{"formula": "Si3H8(ads) → SiH3SiH2(ads) + SiH3(ads) on NiSi2(111) with Si termination", "xc": "rev-vdW-DF2", "remark": "this method missed its lab check", "energy barrier for the surface reaction from the adsorbed initial state [eV]": 0.84, "transition-state energy referenced to the vapour-phase reactant [eV]": 0.30}
{"formula": "La-doped wurtzite Al0.75Sc0.25N with La on 16.7% of cation sites", "case": "(0001) film at -2% biaxial strain, one quasi-random Al28Sc12La8N48 cell, uniform polarization reversal through the layered hexagonal structure", "xc": "r2SCAN+rVV10", "transition-state volume per cation [Å³]": 25.06, "ratio of lattice constants c/a at the transition state": 1.616, "calculated band gap E_g (at the transition state) [eV]": 2.02}